Calculated properties

Formula; System; Functional; Remark; log10(equilibrium coverage) of the molecularly adsorbed species at 250 °C, as a fraction of sites and with reactions neglected
pristine W(110); "tetrakis(dimethylamido)molybdenum adsorbed on a full inhibitor layer of acetic acid (bound by AcOH → C2H3O2* + ½ H2; 7.4 per nm²), surface cell area 1.48 nm², p = 10 Pa"; transition-state theory on rev-vdW-DF2//r2SCAN+rVV10; "not checked against measurements; with estimated vibrations"; -11.0
pristine Mo(110); "tricarbonyl(trimethylenemethane)ruthenium adsorbed on a full inhibitor layer of (dimethylamino)trimethylsilane (bound by SiMe3(NMe2) → SiC5H14N* + ½ H2; 2.0 per nm²), surface cell area 1.54 nm², p = 10 Pa"; transition-state theory on optB88-vdW//r2SCAN+rVV10; "not checked against measurements; it binds more strongly between the inhibitors; its electronic state is in doubt; with estimated vibrations"; -10.5